Calculated properties

tetragonal CrMnRh4Al2 [P4/mmm, tetragonal] by DFT (r2SCAN) -> logarithmic volume derivative of the magnetic moment 0.54, modulus of hydrostatic compression 202 GPa
monoclinic C4H6CaN6O8P2 [P21/c, monoclinic] by r²SCAN+rVV10 -> number of electrons in occupied 2p states per N atom 4.1, occupied N 2p band center relative to the valence band maximum -4.97 eV, number of electrons in occupied 1s states per H atom 0.5, occupied H 1s band center relative to the valence band maximum -7.11 eV
Y2Au3Al6 [P-62m] by DFT (r2SCAN) -> density of states at the Fermi energy 0.48 per eV per atom
cubic Rb4NaZn3F12 [Im-3m, cubic] by DFT (r2SCAN) -> unscreened Drude plasma frequency ħω_p 1.05 eV, energy of the lowest-lying plasmon 0.83 eV, extent of the optically clear region above the plasmon energy 1.87 eV, solar absorptance αs (opaque) 91 %, visible light transmittance of a 10 nm film 98 %, average imaginary part of the interband relative permittivity (800–2500 nm) 0.40